First-principles data

Nb4MoCN4 (P3m1) / r2SCAN meta-GGA / density of states within about 0.4 eV of the Fermi level: 0.168 states/eV per atom